With harmonic transition-state theory on rev-vdW-DF2, we obtain for the reaction Ru(chd)(CO)2* → Ru(CO)2* + chd* on Ru(0001) (chd: 1,3-cyclohexadiene) (remark: this method missed its lab check on barriers; DFT didn't follow the whole path; the saddle is mainly another motion than the bond's breaking) a log10 k_fwd (s⁻¹) at 200 °C of 0.3, a log10 k_fwd (s⁻¹) at 300 °C of 2.6, a log10 k_fwd (s⁻¹) at 400 °C of 4.3 and a log10 of the backward rate constant in site⁻¹ s⁻¹ at 300 °C and unit coverages of 0.7.
Calculations on *MoO₂Cl₂ → *MoOCl₂ + *O over Mo(321) with harmonic transition-state theory on optB88-vdW//rev-vdW-DF2 (remark: the same calculation in rev-vdW-DF2 missed its lab check on barriers; it probably has a faster way to split) yield a log10 k_fwd (s⁻¹) at 200 °C of 10.2, a log10 k_fwd (s⁻¹) at 300 °C of 10.7, a log10 k_fwd (s⁻¹) at 400 °C of 11.1, a log10 of the backward rate constant in site⁻¹ s⁻¹ at 300 °C and unit coverages of 7.4 and a common logarithm of the reaction probability per molecule striking the surface from the gas at 300 °C of 0.0.